{"formula": "amorphous gallium zinc oxide with an atomic Ga:Zn ratio of 2:1", "case": "O atom (bonded to 2 Ga; 3.03 Å from the defect) at an O vacancy holding two H (charge 0; as two H on metals; the missing O was bonded to 2 Ga and 1 Zn; nearest metals Ga at 2.0 Å, Zn at 2.0 Å, Ga at 2.3 Å, Ga at 3.2 Å and Ga at 3.2 Å)", "xc": "r²SCAN", "remark": "not checked against measurements; a learned potential made the glass; with the core hole its sign may differ", "initial-state contribution to the O 1s binding energy shift from the average over O atoms in the defect-free film [eV]": -0.49, "initial-state O 1s core-level shift (CLS) from the same atom's binding energy in the pristine structure [eV]": -0.18}